Simulation summary

1. sodium lanthanum sulfide [R-3m]: r2SCAN relative permittivity ε<sub>r</sub> (electronic contribution, averaged over directions) 4.748, static refractive index n(0) averaged over directions 2.179, linear birefringence (e-ray index minus o-ray index) -0.253
2. Cu<sub>4</sub>Ni<sub>2</sub>Sn<sub>3</sub>Sb<sub>3</sub> [R32], +1% biaxial strain in the (11-20) plane: HSE06 mean density of states in a window of roughly ±0.4 eV centred on E<sub>F</sub> 0.334 states/eV per atom, E<sub>strained</sub> − E<sub>unstrained</sub> 1.417 meV per atom, half-trace of the in-plane stress tensor (compression negative) 1.181 GPa
3. CsRbCd<sub>2</sub>P<sub>2</sub> [P4mm], +0.8% biaxial strain in the (001) plane: r²SCAN+D4+SOC volume per atom 28.8 A^3/atom
4. Ti<sub>3</sub>Se<sub>5</sub>S [P31m]: HSE06+D3(BJ) ΔE<sub>f</sub> -1.33 eV per atom
5. SrCrF<sub>6</sub> [P312]: r2SCAN (remark: doubtful) conduction-band effective mass 6.26 mₑ
6. NaRhS<sub>2</sub> [R-3m]: r²SCAN+D3(BJ)-ATM volume per atom 17.4 A^3/atom
7. FeCu<sub>4</sub>In [F-43m]: PET-OMat-S (machine-learned potential) (remark: not the ground state) polycrystalline shear modulus in the Voigt-Reuss-Hill approximation 34.21 GPa, Young's modulus (Voigt–Reuss–Hill average) 93.04 GPa, elastic stiffness coefficient c<sub>11</sub> 144.0 GPa, elastic stiffness coefficient c<sub>12</sub> 94.04 GPa, elastic stiffness coefficient c<sub>44</sub> 42.20 GPa, Poisson's ratio (Voigt–Reuss–Hill average) 0.360
8. CaHOAt [C2/m]: PBEsol volume per atom 21.5 A^3/atom
9. Mo<sub>3</sub>Au<sub>2</sub> [I4/mmm]: PBEsol mean density of states in a window of roughly ±0.2 eV centred on E<sub>F</sub> 0.833 states/eV per atom, polycrystalline shear modulus in the Voigt-Reuss-Hill approximation 62.26 GPa, Young's modulus (Voigt–Reuss–Hill average) 170.2 GPa, elastic stiffness coefficient c<sub>11</sub> 236.3 GPa, elastic stiffness coefficient c<sub>12</sub> 190.1 GPa, elastic stiffness coefficient c<sub>13</sub> 195.5 GPa
10. antifluorite Li2Te [Fm-3m], -1.5% biaxial strain in the (001) plane: rev-vdW-DF2 E<sub>strained</sub> − E<sub>unstrained</sub> 1.844 meV per atom, half-trace of the in-plane stress tensor (compression negative) -0.882 GPa
11. Ti<sub>2</sub>Ni<sub>3</sub> [C2/m], on the lattice of Ti2Pt3: SOGGA mean density of states in a window of roughly ±0.2 eV centred on E<sub>F</sub> 1.137 states/eV per atom
12. CdZnSeTe [R3m]: SCAN+rVV10 volume per atom 28.1 A^3/atom
13. SnZnSeTe [Pm]: PBEsol volume per atom 28.1 A^3/atom
14. ZrTiZn<sub>4</sub> [Pmmm]: r2SCAN ΔE<sub>f</sub> -0.27 eV per atom
15. Rb<sub>2</sub>NaTlI<sub>4</sub> [P2/m]: HSE06 (remark: without LO-TO splitting) ω<sub>max</sub>(Γ) 104 cm-1
16. Ag2LiRhH6 [Fm-3m]: r²SCAN+D3(BJ)-ATM volume per atom 8.6 A^3/atom
17. VWO<sub>5</sub> [P4/n]: rVV10 volume per atom 13.6 A^3/atom
18. In<sub>2</sub>Ga<sub>2</sub>AlAs<sub>4</sub>P [Cm]: DD-RSH-CAM calculated band-gap energy 1.29 eV
19. Ga7PSb6 [I-4m2]: PBEsol+D3 (remark: doubtful: it includes the strain energy of another functional's geometry) ΔE<sub>f</sub> -0.13 eV per atom
20. Ti<sub>2</sub>Rh [I4/mmm], -3% uniaxial strain along [001]: PET-MAD-S 1.6 (machine-learned potential) (remark: without LO-TO splitting) ω<sub>max</sub>(Γ) 343 cm-1
21. MnIrPtAl [F-43m]: WC calculated band-gap energy 0.00 eV
22. V<sub>5</sub>Al [Cmmm]: HSE06 Debye temperature derived from elastic moduli 504.6 K
23. Ti3Zr [Cmmm]: HSEsol calculated band-gap energy 0.00 eV; vs measured: Ti0.75Zr0.25 (alloy, α (hcp), P63/mmc): band gap 0 eV (a metal, no gap)
24. Ga<sub>4</sub>Te<sub>3</sub>Se [P3m1]: MACE-MPA-0+D3(BJ) (machine-learned potential) ΔE<sub>f</sub> -0.38 eV per atom